Calculated properties

Within PET-OMat-S+D3(BJ) (machine-learned potential), ordered In0.5Al0.5Sb0.5P0.5 (Cm, no. 8) is found to have a volume of 26.9 Å^3/atom.
Within PBE0@PBE, a (010)-oriented surface of ordered In0.5Al0.5N (Pmc21, no. 26) (thickness t = 17.4 Å) is found to have an electron affinity (EA) of 3.66 eV.
Within GGA-PBEsol, a (001)-oriented surface of perovskite yttrium orthochromite (thickness t = 5.2 Å) (remark: not the ground state) is found to have an electron affinity (EA) of 3.50 eV.
ordered Ge0.25Si0.75C (R3m, no. 160) was studied in PBE+D3, where its calculated band gap equals 1.32 eV.